crystal; system; functional; remark; product energy with respect to the separated reactants [eV]
bare ruthenium (0001) facet; etch step ClF3(g) → Cl (on 3 Ru) + F (on 2 Ru) + 2 F (each on 3 Ru) (ClF3 breaking its Cl-F bond), 1.01 nm² cell; r2SCAN+rVV10; not checked against measurements; -10.22